otherwise hydrogen-covered silicon (001)-(2×1) surface, reaction SnH3* + H* → SnH2* + H2(g) (elimination from an adsorbed fragment; the group's H leaves with the other site's H) at neighbouring atoms of two dimers in one row (Ge-SnH3 and Ge-H), 2.36 nm² cell
functional: RPBE//r2SCAN+rVV10
remark: not checked against measurements; the path's product lies well above the lowest
ΔE_rxn (separated products): 1.47 eV

OH-terminated amorphous HfO2 (6.7 OH nm⁻²), reaction [C2H3O2]* + Hf(OtBu)4 → OtBu* + [C2H3O2]Hf(OtBu)3* (Hf(OtBu)4 = tetrakis(tert-butoxo)hafnium) at a full inhibitor layer of acetic acid (bound by AcOH + OH* → C2H3O2* + H2O; 6.7 per nm²), 1.19 nm² cell
functional: rev-vdW-DF2//r2SCAN+rVV10
remark: not checked against measurements; one patch of a glass that a learned potential made; other bonds change too
reaction energy to the adsorbed products, relative to the separated reactants: 1.03 eV

reaction Al(acac)(CH3)* → Al(acac)* + CH3* on Al/Ir-terminated IrAl(110), acac: acetylacetonate
functional: rev-vdW-DF2
remark: this method puts whole depositions too far uphill
energy change of the surface reaction, each species adsorbed on its own: 0.25 eV

the reaction CCHO* → CCO* + H* on Ru(10-15)
functional: r2SCAN+rVV10//rev-vdW-DF2
remark: not checked against measurements
energy change of the surface reaction, each species adsorbed on its own: 0.08 eV

HCOOH* → HCO* + OH* on CO-precovered Rh(111) (9.9 CO/nm²), 1.01 nm² cell
functional: optB88-vdW//rev-vdW-DF2
remark: not checked against measurements
energy change of the surface reaction, each species adsorbed on its own: 0.83 eV

the reaction Ru(Me-amd)* → Ru* + Me-amd* on Al-terminated RuAl(100), Me-amd: N,N'-dimethylacetamidinate
functional: r2SCAN+rVV10//rev-vdW-DF2
remark: this method puts whole depositions too far uphill
energy change of the surface reaction, each species adsorbed on its own: -0.65 eV

step from cyclo[C(CH)CHCHCHCHCH]* and O* (initial state) to cyclo[C(C)CHCHCHCHCH]* and OH* (final state) on the Mo(110) facet
functional: rev-vdW-DF2
remark: not checked against measurements
energy change of the surface reaction, each species adsorbed on its own: 0.86 eV

methylated silica glass (SiCOH) with three Si atoms per methyl group (simulation cell Si30C10O55H30), reaction Si-CH3 + HF → Si-F + CH4 of one molecule with one Si-CH3 bond, at one 1.83 Å bond picked for a low product, with the attacked Si bonded to 3 O and 1 C, and the leaving C to 3 H and 1 Si at angles of 110°, 111° and 112° to the bond
functional: PBE0-D3(BJ) on r2SCAN+rVV10 geometries
remark: the same calculation in r2SCAN+rVV10 missed its lab check on reaction energies; the glass is a bond-switching model
reaction energy ΔE (from the isolated molecule and bare glass, byproduct released as gas, negative if favorable): -1.46 eV